Calculated properties

HSE06 run on CaMoS4 (calcium molybdenum sulfide) (space group I41/a, #88) finished: electron effective mass = 0.77 m_e